DFT results

Formula	Case	Method	Remark	Fluorine binding energy with respect to interstitial F 5.8 Å into amorphous In2O3 (positive = bound), Fermi level at the valence-band maximum of amorphous In2O3 [eV]	EB, positive when bound, relative to interstitial F 5.8 Å deep in amorphous In2O3, EF at the centre of the amorphous In2O3 gap [eV]	E_bind (> 0 if bound) relative to interstitial F 5.8 Å into amorphous In2O3, EF at CBM (a-In2O3) [eV]
an O vacancy with added F near the interface of amorphous HfO2 on amorphous In2O3	0.6 Å into the amorphous In2O3 from interface 1	DFT-r2SCAN	one site in one model; a lower structure may be missing; not checked against measurements	0.47	1.40	1.40